DFT-r2SCAN run on Hf2Ti2Ni4SiGe3 in Cm finished: enthalpy of formation = -0.79 eV/atom
CHGNet 0.3.0 (machine-learned potential) run on UCoAs2 in P4/nmm, (100) face, 5.9 Å film finished: E_surf = 0.83 J/m²
r2SCAN+SOC run on Zn2GeTe4 in I-42m finished: calculated direct band gap = 1.144 eV
DFT-PBEsol run on Ir2AuZn4 in Cmmm, neutral Ir vacancy (V_Ir), 28-atom cell, from the pure elements finished: formation energy E_f = 1.15 eV
DFT-PBEsol run on MgPt2Ni in I4/mmm finished: enthalpy of formation = -0.41 eV/atom
OFR2 run on L12 PtNi3, substitutional vanadium on the Ni site, 1 in 24 (remark: doubtful) finished: N(E) within ~0.4 eV of EF = 1.370 states/eV per atom, spin polarization near the Fermi level = -49.70 %, total spin moment per cell = 16.2 Bohr magnetons, maximum local spin moment = 0.731 Bohr magnetons
DFT-HSE06 run on Ge3S2I2 in C2/m, sheet, 2 layers (remark: doubtful) finished: hole eff. mass (directional harmonic avg.) = 0.151 mₑ
SevenNet-0 (machine-learned potential) run on YbPt2B in P6222, neutral Yb vacancy, 36-atom cell, from the pure elements finished: formation energy E_f = 3.35 eV
DFT (LDA) run on Hf2IrPd in Cmcm finished: N(E) within ~0.2 eV of EF = 0.707 states/eV per atom
DFT-PBEsol run on PtPdCu6 in P4/mmm, substitutional Ni on the Pd site (Ni_Pd), 1 in 4 finished: N(E) within ~0.4 eV of EF = 0.498 states/eV per atom
DFT (LDA) run on Bi2InS4I in C2/m, (010) face, 9.8 Å film (remark: doubtful: it includes the strain energy of another functional's geometry) finished: E_surf = 0.58 J/m²
AM05 run on SrCaGe in P-62m, (10-10) face, 6.9 Å film finished: work function = 1.20 eV
DFT-HSE06 run on ScAlN2 in P4/nmm, (001) surface, 8.4 Å film finished: average nearest-neighbor distance ⟨dNN⟩ = 1.987 Å, extent of the slab's atomic coordinates along the surface normal = 6.031 Å, shortest interatomic contact = 1.924 Å
DFT-r2SCAN run on D022 titanium trialuminide in I4/mmm, substitutional Fe on the Ti site (Fe_Ti), 1 in 9 finished: substitutional energy = 1.49 eV
DFT-PBEsol run on CaHf3Pd12 in P4/mmm, neutral Hf vacancy (V_Hf) (site 2 of 2), 32-atom cell, from the pure elements finished: formation energy E_f = 5.61 eV
DFT-HSE06 run on CaCu2As2 in P4/nmm, (100) surface, 6.2 Å film finished: work function = 4.57 eV